Calculated properties

8-cation-layer CeO<sub>2</sub>(110) slab (fluorite, Fm-3m) in vacuum, 42 Å² surface cell, each side modified by 1 × (−3 O, +2 N) / HSE06 on r²SCAN+rVV10 geometries (remark: not checked against measurements) / surface formation energy (mean of both faces, relative to the crystal and free NH3 and H2O at 0 K): 3.02 J/m² / energy relative to the bulk cubic (fluorite, Fm-3m) phase and free NH3 and H2O at 0 K: 979.6 meV per cation / ΔE per 3 O → 2 N substitution (vs. bare film, NH<sub>3</sub> in, H<sub>2</sub>O out, negative if favorable): 4.799 eV / abs. face-to-face vacuum-level offset: 0.00 eV / IP − IP_bare (each from the bulk valence band edge and averaged over both faces): -0.74 eV
a free-standing (010) film of 6 cation layers cut from non-polar orthorhombic (Pbcn) ZrO2, indexed on a 5.0 × 5.6 × 5.2 Å cell, with 1 H2O taken up on each face per 26 Å² cell / one-shot HSE06 on r²SCAN+rVV10 orbitals and geometries (remark: the same calculation in r2SCAN+rVV10 missed its lab check; the Pbcn crystal isn't quite a minimum; it may have no barrier to the lower form; only metastable) / surface formation energy (mean of both faces, relative to the crystal and free H2O at 0 K): 0.51 J/m²
free-standing 6-cation-layer (10-11) slab of hexagonal P-3m1 La<sub>2</sub>O<sub>3</sub>, 2×1 slab supercell, top and bottom each binding 3 H<sub>2</sub>O per 55 Å² cell, (hkl) in the 3.9 × 3.9 × 6.1 Å setting / LDA on r²SCAN+rVV10 geometries (remark: the same calculation in r2SCAN+rVV10 missed its lab check) / surface formation energy (mean of both faces, relative to the crystal and free H2O at 0 K): -0.46 J/m² / E<sub>ads</sub> per H<sub>2</sub>O on the clean slab (negative if exothermic): -2.023 eV
freestanding (100)-oriented tetragonal HfO<sub>2</sub> (P42/nmc) thin film with a thickness of 5 cation layers, Miller indices referred to a 3.6 × 3.6 × 5.2 Å cell, clean surface / one-shot HSE06 on r²SCAN+rVV10 orbitals and geometries (remark: not checked against measurements; it may have no barrier to the lower form; only metastable) / surface formation energy (mean of both faces): 1.61 J/m² / ΔE<sub>tot</sub> w.r.t. the bulk P21/c phase: 893.3 meV per cation
a free-standing (111) film of 5 cation layers cut from non-polar orthorhombic (Pbcn) Hf0.5Zr0.5O2, indexed on a 4.9 × 5.7 × 5.2 Å cell, Hf and Zr in alternate planes, at -1.5% biaxial strain, bare / r²SCAN+rVV10 (remark: not checked against measurements; it may have no barrier to the lower form; only metastable) / surface formation energy (mean of both faces, relative to the equally strained crystal): 1.64 J/m² / energy relative to the unstrained bulk monoclinic (P21/c) phase: 626.1 meV per cation / ΔE above the lowest-energy configuration found for the same film: 97 meV per cation / vacuum level of the positively polarized surface relative to the negatively polarized surface: 0.11 eV